Computed values

1. PbMg2SeTe2 (Imm2), [010] axis strained uniaxially by +1%: DFT (PBEsol) theoretical VBM–CBM gap 1.24 eV